Calculated properties

crystal & symmetry & case & method & result \\
\hline
LuAg & Pm-3m & - & PBE+D3(BJ) & average DOS within approximately ±0.2 eV of the Fermi level 0.541 states/eV per atom; Fermi-surface average of v$_{F}$ 6.289 10⁵ m/s \\
Ni2Ge & P63/mmc & at 5 GPa & LDA & average DOS within approximately ±0.2 eV of the Fermi level 0.619 states/eV per atom \\
ditungsten nitride (W$_{2}$N) & I4$_{1}$/amd, tetragonal & - & TPSS & average DOS within approximately ±0.2 eV of the Fermi level 0.556 states/eV per atom \\
ZrHfGeN & R3m, rhombohedral & +3% uniaxial strain along [0001], other dimensions held & LDA & average DOS within approximately ±0.2 eV of the Fermi level 0.401 states/eV per atom; Fermi-surface average of v$_{F}$ 6.255 10⁵ m/s \\